First-principles data

## Fe8H3 (Pbam)
GGA-PBEsol results
largest atomic magnetic moment: 0.93 μ_B
μ_0M_s: 0.00 T
spin polarization ratio at the Fermi energy (absolute value): 0.0 %

## LiAuCl2 (R-3m)
r²SCAN results
net magnetic moment μ: 0.00 μ_B/atom

## AgCrTiS4 (I212121, No. 24)
r²SCAN results
net magnetic moment μ: 0.00 μ_B/atom

## K2UO4 (I4/mmm)
an optimally tuned hybrid with spin-orbit coupling results
calculated bandgap: 3.91 eV

## Ta3Ni4Ir3Pt2 (P-1, No. 2)
r²SCAN results
ρ_calc: 17.40 g/cc
E_coh: 6.83 eV per atom
total density of states (TDOS) at EF: 0.40 per eV per atom

## K3Fe4S8 (C2, No. 5)
r²SCAN results
volume per atom: 26.2 Å^3/atom

## Mg2TiNbSn2 (P-4m2, No. 115)
r²SCAN results
volume per atom: 21.1 Å^3/atom

## FeCl2 (Cmc21, No. 36)
r2SCAN+U+rVV10 results
formation energy per atom: -1.22 eV per atom
experiment: FeCl2 (R-3m): formation enthalpy -82.1 kcal/mol, or -1.19 eV/atom (298 K)

## CsPbLuF6 (I4mm)
GGA-PBE results
ρ_calc: 5.64 g/cc
energy above the convex hull of competing phases: 43 meV atom⁻¹
E_coh: 4.82 eV per atom

## Rb4Cr3Cl10 (C2, No. 5)
r2SCAN+U+rVV10 results
volume per atom: 26.8 Å^3/atom

## ZrI4 (P2/m, No. 10)
GGA-PBE results
net magnetic moment μ: 0.00 μ_B/atom

## Ce10Co2Si5 (I422)
r²SCAN results
total density of states (TDOS) at EF: 0.834 per eV per atom